Computed values

We ran r²SCAN on a Si dangling bond (backed by three Si) with N in place of the Si near the interface of SiO2 on Si(001) (0.8 Å into the Si from interface 2) (remark: one site in one model; not checked against measurements) and found that its passivation reaction energy (negative if exothermic) exchanging atoms with N2 molecules and Si (Fermi level at mid-gap of Si) is -0.70 eV.